With r2SCAN+D3(BJ)-ATM, we obtain for lanthanum diselenide (Immm) a lowest zone-center optical phonon frequency (negative if imaginary) of 26.77 1/cm, a direction-averaged optical dielectric constant of 6.644 and a mean long-wavelength refractive index of 2.578. Calculations on the magnesium platinum arsenide MgPtAs (F-43m) with DFT-PBEsol yield an electronic DOS in a window of about ±0.2 eV centered on the Fermi energy of 0.426 states/eV per atom, an average electron speed at the Fermi level of 7.109 10⁵ m/s, a ħω_p (directional average) of 5.857 eV and a directionally averaged resistivity–mean free path product of 11.14 10⁻¹⁶ Ω m².